HSE06 hybrid DFT predicts that the hexagonal MoCr2 (10-10) surface [#194] (8.2 Å film) (remark: doubtful: it includes the strain energy of another functional's geometry) has a surface energy of 3.24 J m⁻². r2SCAN meta-GGA gives monoclinic CuAg2AsS4 [#5] a volume per atom of 20.9 Å^3/atom.